Q: What does HSE06 give for Be$_2$SnPbP$_4$ (I-4, #82)?
A: The computed E$_g$^dir is 1.197 eV.

Task: estimate the DD-r2SCANH result for AgGa$_2$S$_3$Br (Cm, #8).
Answer: computed E$_g$^dir 2.966 eV

Task: estimate the B1WC result for TiMo$_2$S$_8$ (P-3m1, #164).
Answer: computed E$_g$^dir 0.858 eV

Q: What does HSE06 give for Cd$_2$Be$_6$S$_5$Te$_3$ (P3m1, #156)?
A: The computed E$_g$^dir is 0.609 eV.

Task: estimate the HSE06 result for Pb$_3$Hg$_5$Se$_8$ (P3m1, #156) (using the Pb$_3$Hg$_5$S$_8$ cell parameters).
Answer: computed E$_g$^dir 0.770 eV

Q: What does WC give for Ba4Ta2O9 (P63/m) (at 8 GPa)?
A: The computed E$_g$^dir is 4.120 eV.

Q: What does HSE06+D3 give for C$_{20}$H$_{28}$Br$_2$O$_4$ (P2$_1$/c, #14) (at a pressure of 4 GPa)?
A: The computed E$_g$^dir is 4.772 eV.

Task: estimate the PBEsol result for HfSn3O8 (P2) (at 6 GPa).
Answer: computed E$_g$^dir 2.571 eV

Q: What does HSE06 give for AgBaCoH6 (F-43m) (on the lattice of NaBaCoH6)?
A: The computed E$_g$^dir is 4.428 eV.

Q: What does vdW-DF-cx give for Sc$_5$Ga$_3$N$_8$ (Cmm2, #35)?
A: The computed E$_g$^dir is 1.032 eV.

Q: What does rSCAN give for KNbO$_3$ (Pm-3m, #221) (uniaxial strain ε = +3% along [001])?
A: The computed E$_g$^dir is 2.532 eV.

Q: What does DD-RSH-CAM give for RbMgCuTe$_2$ (I-4m2, #119)?
A: The computed E$_g$^dir is 3.118 eV.

Task: estimate the HSE06+D3 result for La$_2$PbI$_2$ (R-3m, #166).
Answer: computed E$_g$^dir 0.860 eV and median of the optical transition energies 2.818 eV

Q: What does r2SCAN give for Li2MgGe (F-43m) (on the lattice of Li2MgSi) (remark: doubtful)?
A: The computed E$_g$^dir is 2.037 eV.

Q: What does HSE06 give for GaAl$_6$NP$_6$ (Cm, #8)?
A: The computed E$_g$^dir is 1.882 eV.

Q: What does B1WC give for AuGaSe2 (R-3m)?
A: The computed E$_g$^dir is 1.241 eV.